Calculated properties

crystal  case  theory  remark  NQCC C_Q for ¹⁷O [MHz]  quadrupolar asymmetry
amorphous In-Zn oxide (In:Zn = 2:1)  O atom (bonded to 2 In and 1 Zn; to 3 In and 1 Zn without the defect; 3.68 Å from the defect) at interstitial H (charge -1; as a hydroxyl; nearest metals Zn at 2.5 Å, In at 2.6 Å, In at 2.6 Å, Zn at 2.7 Å and In at 2.9 Å)  DFT (r2SCAN)  such values missed their lab check; a learned potential made the glass; it may ionize in a larger cell; metals trap two of the electrons, and in HSE06 such forms are almost never as stable as charge +1; includes a lasting rearrangement of the glass  4.09  0.23